compound & space group & case & functional & result \\
\hline
monoclinic Ba$_{2}$TiO$_{4}$ & P2$_{1}$/c & (11$\bar{1}$) slab & r²SCAN & surface formation energy 0.69 J/m² \\
tetragonal Mn$_{5}$Fe$_{3}$Si$_{16}$ & P4/mmm & wavelength: 633, thickness: 10 & r2SCAN, from the optical spectrum & intraband plasma frequency 2.57 eV \\